Computed values

gaseous SnMeI2, name: diiodo(methyl)tin | r2SCAN-D4//ωB97X-D3(BJ) (remark: not checked against measurements) | vertical ionization energy 7.90 eV | adiabatic ionization energy 7.33 eV | adiabatic electron affinity 3.10 eV
gaseous Zr(OiPr), name: isopropoxozirconium | r2SCAN-D4//ωB97X-D3(BJ) (remark: not checked against measurements) | vertical ionization energy 5.66 eV | adiabatic ionization energy 5.61 eV | vertical electron affinity 0.39 eV | adiabatic electron affinity 0.51 eV | anion vertical detachment energy 0.61 eV